Computed values

We ran HSE06 on MgGaGeN3 [P21] and found that its E_f is -0.6 eV per atom.